First-principles data

According to r2SCAN+rVV10, Pb2CdCl6 in Pnnm, #58 has a mean Bader atomic volume of lead of 24.4 Å^3, a mean Bader atomic volume of cadmium of 15.9 Å^3 and a mean Bader atomic volume of chlorine of 33.3 Å^3. According to r2SCAN shifted to the HSE06 gap, Na3Ir(NO2)6 in R-3m, #166 has a RI (long-wavelength limit) of 1.80, an electronic contribution to the dielectric constant of 3.23, a RI at 589 nm of 1.84, a long-wavelength refractive-index anisotropy of 0.233, a refractive-index anisotropy at 589 nm of 0.250 and an Abbe's number of 24. At the r2SCAN+rVV10 level, K4TlPu3Se8 in R-3m shows a number of electrons in occupied 3p states per K atom of 6.0, a DOS-weighted average of E − EF over occupied K 3p states of -13.98 eV, a number of electrons in occupied 6s states per Tl atom of 1.6, a DOS-weighted average of E − EF over occupied Tl 6s states of -4.87 eV, a number of electrons in occupied 6p states per Tl atom of 1.3 and a number of electrons in occupied 6d states per Pu atom of 2.1. According to DFT-r2SCAN, Y3MgIr3Zn2 in Amm2, #38 has an interband ε2 at 3 eV of 14 and an interband ε2 at 5 eV of 7.5. At the r2SCAN+rVV10 level, Tl3Y3SnS8 in R-3m, #166 shows an energy above the ground-state hull of 37 meV per atom, a cohesive energy (E_coh) of 4.67 eV/atom, a volumetric mass density of 5.15 g/cc and a formation energy with SOC of -1.423 eV/atom. According to DFT-r2SCAN, YPd14In in P4/mmm, #123 has an interband ε2 at 3 eV of 11 and an interband ε2 at 5 eV of 6.6. According to DFT-r2SCAN, SrPtN in P4/mmm has a ρλ product along the least favorable axis of 109 ×10⁻¹⁶ Ω m². At the DFT-r2SCAN level, Ca3Ir2Si4 in C2/m, #12 shows an average partial charge on calcium by Bader partitioning of 1.36 e, an average partial charge on iridium by Bader partitioning of -2.01 e and an average partial charge on silicon by Bader partitioning of -0.02 e. At the DFT-r2SCAN level, LaWO4Br in C2/m, #12 shows an energy above the ground-state hull of 0.0 meV per atom, a cohesive energy (E_coh) of 6.28 eV/atom, a volumetric mass density of 5.48 g/cc and a formation energy with SOC of -2.764 eV/atom. At the r2SCAN+rVV10 level, La4YS4 in I4/m shows an unscreened Drude plasma frequency ħω_p of 3.68 eV, a smallest principal Drude plasma energy ħω_p of 3.31 eV, a ħω of the lowest plasmon of 12.11 eV, a negative of the ratio of the real to the imaginary part of the permittivity at 633 nm of 0.83, an αs (opaque sample) of 44 % and a visible light transmission (VLT) through a 10 nm film of 62 %. At the r2SCAN+U+rVV10 level, CrH2P3O10·2H2O in P2/c, #13 shows a mean Bader atomic volume of chromium of 7.4 Å^3, a mean Bader atomic volume of hydrogen of 1.8 Å^3, a mean Bader atomic volume of phosphorus of 2.8 Å^3 and a mean Bader atomic volume of oxygen of 16.4 Å^3. At the DFT-r2SCAN level, BiTaO4 in Cm, #8 shows a rigidity modulus of 39.9 GPa, a Young's modulus of elasticity of 106 GPa, a negative ratio of transverse to axial strain of 0.32, a volumetric mass density of 8.23 g/cc, a bulk modulus B of 96.2 GPa and a Ranganathan–Ostoja-Starzewski anisotropy index of 1.5. In the lab, BiTaO4 (phase not stated) shows a density of 9.149 g/cm³ (from XRD lattice parameters). According to DFT-r2SCAN, Mn6GaGe in P-6m2, #187 has an interband ε2 at 3 eV of 15 and an interband ε2 at 5 eV of 9.6. According to DFT-r2SCAN, Sr4MnN4 in P-1, #2 has a magnetic moment per atom of 0.0 μ_B/atom. According to DFT-r2SCAN, Rb3Cu8S6 in C2/m has a ρλ product along the least favorable axis of 410 ×10⁻¹⁶ Ω m². According to r2SCAN+rVV10, Cs4Hg3Br10 in I4/mmm, #139 has a dNN(Hg–Br) of 2.72 Å and a dNN(Cs–Br) of 3.58 Å. At the DFT-r2SCAN level, CsTcF8 in P4/nmm, #129 shows a dNN(Tc–F) of 1.89 Å and a dNN(Cs–F) of 3.15 Å. According to DFT-r2SCAN, Ba3Fe2Sn7 in Cmmm, #65 has a dNN(Fe–Sn) of 2.65 Å and a dNN(Ba–Sn) of 3.47 Å. At the DFT-r2SCAN level, ZrCuSn in Pnma shows a Drude plasma energy ħΩ_p of 3.17 eV, a √⟨v_F²⟩ of 4.33 ×10⁵ m/s, a λ × ρ0 of 22.4 ×10⁻¹⁶ Ω m², a lowest plasma frequency ωp of 2.55 eV, a maximum plasma energy ħω_p of 3.98 eV and a ρλ product along the best axis of 15.2 ×10⁻¹⁶ Ω m². At the r2SCAN shifted to the HSE06 gap level, TlCu5V3O13 in P-1, #2 shows a refractive index at 20° from [001] at a wavelength of 589 nm of 2.28, a principal refractive index at 589 nm (19° from a) of 2.36 and an index of refraction at 16° to the b-axis for a wavelength of 589 nm of 2.43. At the DFT-r2SCAN level, CePd2Si in Pnma, #62 shows a mean Bader atomic volume of cerium of 19.8 Å^3, a mean Bader atomic volume of palladium of 19.7 Å^3 and a mean Bader atomic volume of silicon of 15.5 Å^3. At the r2SCAN+U level, CsNiScF6 in Imma, #74 shows a number of electrons in occupied 2p states per F atom of 5.7 and a centroid of the occupied F 2p PDOS (E_VBM = 0) of -3.33 eV. According to DFT-r2SCAN, YRh5As2 in Immm, #71 has a dNN(Rh–As) of 2.34 Å and a dNN(Y–As) of 3.10 Å. According to r2SCAN with spin–orbit coupling, AcPaSi2O8 in I-4m2 has a spin splitting of the valence band of 0.00 meV and a CB spin splitting of 38 meV. At the DFT-r2SCAN level, Rh2UO6 in P42/mnm, #136 shows a bulk modulus B of 224 GPa. According to r2SCAN+rVV10, Cd2SnS4 in I-4, #82 has a theoretical smallest direct gap of 1.78 eV and a theoretical E_gap with SO coupling of 1.76 eV. According to DFT-r2SCAN, Ba3Tm2O5F2 in I4/mmm has a ΔEf of -3.7 eV/atom. At the DFT-r2SCAN level, Cu7In in Fm-3m, #225 shows a theoretical band gap Eg of 0.0 eV. At the DFT-r2SCAN level, Ag3IrI2F6 in C2/m shows an abs(m_spin) on Ir (SOC) of 0.60 μ_B. According to r2SCAN+rVV10, RbZnNpS3 in Cmcm, #63 has a mean Bader atomic volume of rubidium of 27.8 Å^3, a mean Bader atomic volume of zinc of 13.1 Å^3, a mean Bader atomic volume of neptunium of 20.6 Å^3 and a mean Bader atomic volume of sulfur of 32.3 Å^3. At the r2SCAN+rVV10 level, CdS in Pmmn, #59 shows an average electron effective mass of 0.19 m_0. Measurements on CdS (P63mc) find an electron mass of 0.2 m_e (300 K). At the DFT-HSE06 level, Fe2VSe4 in C2/m shows a theoretical smallest direct gap of 0.40 eV.